Calculated properties

| crystal | space group | system | method | result |
|---|---|---|---|---|
| TiCrC | R3m | keeping the TiTaC lattice | GGA-PBEsol | mean NN distance 2.054 angstrom; Cr-site bond length averaged over the 3 nearest neighbours 2.005 angstrom |
| CuNi2O3 | C2/m | -2.4% strain along the [001] axis, no transverse cell relaxation | GGA-PBEsol | mean NN distance 1.988 angstrom; smallest first-neighbour distance of nickel 1.977 angstrom; maximum distance from Ni to its first-shell neighbors 2.079 angstrom |